Computed values

At the rev-vdW-DF2 level, NbMoS₄ (space group P6̄m2, #187) (+1.5% strain along the [112̄0] axis, no transverse cell relaxation) shows a calculated band gap of 0.0 eV.

At the r2SCAN+SOC level, CdTe (+0.5% strain applied along the [111] axis) shows a calculated band gap of 0.9 eV. Experimentally, unstrained CdTe (zincblende, F-43m) has a band gap of 1.49 eV (298 K, direct).